Simulation summary

Task: estimate the LAK result for PTaC$_{2}$ (P6$_{3}$mc) (remark: doubtful: it includes the strain energy of another functional's geometry).
Answer: energy of formation 0.36 eV/atom

Q: What does PBEsol give for PdNiGe$_{2}$ (Pmn2$_{1}$)?
A: The energy of formation is -0.40 eV/atom.

Task: estimate the r2SCAN result for SrGaSO$_{2}$ (P4/mmm) (remark: doubtful: it includes the strain energy of another functional's geometry).
Answer: energy of formation -1.58 eV/atom

Q: What does MACE-MPA-0+D3(BJ) (machine-learned potential) give for a two-dimensional structure of InSbSeTe$_{2}$?
A: The energy of formation is -0.18 eV/atom.

Task: estimate the PBE+U result for AgCuVO$_{4}$ (Pnma).
Answer: energy of formation -1.48 eV/atom

Task: estimate the PBE result for HfWO$_{5}$ (Pc).
Answer: energy of formation -2.66 eV/atom

Task: estimate the PBE result for K$_{3}$BiNb$_{2}$O$_{9}$ (P4mm).
Answer: energy of formation -2.04 eV/atom

Task: estimate the SevenNet-l3i5 (machine-learned potential) result for Co3Pd2Ge2Si3 (Cmmm).
Answer: energy of formation -0.30 eV/atom

Task: estimate the PBE result for Sb2InP3 (P-6m2).
Answer: energy of formation 0.21 eV/atom

Task: estimate the MACE-MPA-0 (machine-learned potential) result for MgLaScO4 (I4mm).
Answer: energy of formation -3.11 eV/atom

As measured, RuSi (phase not stated) has a formation enthalpy of -15.9 kcal/mol (298 K).
Task: estimate the r2SCAN result for B2 RuSi.
Answer: energy of formation -0.63 eV/atom

Experimentally, CuBiTe2 (phase not stated) has a formation enthalpy of -61.3 kJ/mol (298 K, EMF).
Q: What does PET-OMat-S (machine-learned potential) give for CuBiTe$_{2}$ (P3m1)?
A: The energy of formation is 0.00 eV/atom.

Q: What does RPBE give for AlInN$_{2}$ (R-3m)?
A: The energy of formation is -0.12 eV/atom.

Q: What does PET-OMat-S (machine-learned potential) give for VTiGe$_{2}$Si$_{2}$ (F222)?
A: The energy of formation is -0.37 eV/atom.

Q: What does PBEsol give for PbSbS$_{2}$Br (C2/m)?
A: The energy of formation is -0.55 eV/atom.

When Ag3PO4 (P-43n) is measured, the formation enthalpy is -1005 kJ/mol (298 K).
Q: What does SevenNet-l3i5 (machine-learned potential) give for Ag$_{3}$PO$_{4}$ (P-43n)?
A: The energy of formation is -1.07 eV/atom.

Q: What does PBE+U give for Ca$_{2}$NiSn$_{2}$O$_{7}$ (P-42$_{1}$m)?
A: The energy of formation is -2.17 eV/atom.

Task: estimate the PET-OMat-S (machine-learned potential) result for WRuN$_{2}$ (Cc).
Answer: energy of formation 0.08 eV/atom

Q: What does r2SCAN give for AlIn (Pm-3m)?
A: The energy of formation is 0.26 eV/atom.

Task: estimate the PBE result for HfZrN$_{2}$ (P3m1).
Answer: energy of formation -1.76 eV/atom

Task: estimate the PET-MAD-S 1.6 (machine-learned potential) result for PbZnSSe (P3m1).
Answer: energy of formation -0.63 eV/atom

Task: estimate the PBEsol result for a sheet of NbSnTe4.
Answer: energy of formation -0.17 eV/atom

Task: estimate the r2SCAN+rVV10 result for ordered WS<sub>0.5</sub>Se<sub>0.5</sub>Te (P3m1).
Answer: energy of formation -0.37 eV/atom

Q: What does PBEsol give for ZnSnO3 (Pnma)?
A: The energy of formation is -1.57 eV/atom.

Task: estimate the PBEsol result for MgHgW$_{2}$O$_{8}$ (P2) (remark: doubtful: it includes the strain energy of another functional's geometry).
Answer: energy of formation -2.01 eV/atom

Q: What does r2SCAN give for MoReSe$_{4}$ (P-6m2) (remark: doubtful: it includes the strain energy of another functional's geometry)?
A: The energy of formation is -0.41 eV/atom.

Q: What does PBE give for W$_{3}$Mo$_{5}$N$_{8}$ (Cm)?
A: The energy of formation is -0.35 eV/atom.

Q: What does PBE give for TmMn$_{6}$InSn$_{5}$ (P-6m2)?
A: The energy of formation is -0.09 eV/atom.

Q: What does PBE give for TiWO$_{5}$ (Amm2) (remark: doubtful: it includes the strain energy of another functional's geometry)?
A: The energy of formation is -2.41 eV/atom.

Task: estimate the r2SCAN result for Pb$_{3}$Si$_{4}$C$_{5}$Ge$_{2}$ (Cm) (remark: doubtful: it includes the strain energy of another functional's geometry).
Answer: energy of formation 0.48 eV/atom

In the lab, CoSi2 (Fm-3m) shows a formation enthalpy of -103 kJ/mol.
Q: What does SCAN give for CoSi2 (P-3m1) (remark: doubtful: it includes the strain energy of another functional's geometry)?
A: The energy of formation is -0.06 eV/atom.

Task: estimate the r2SCAN+D3(BJ) result for W$_{2}$S$_{3}$Se (P-6m2) (P-6m2 order with 15% unlike pairs).
Answer: energy of formation -0.88 eV/atom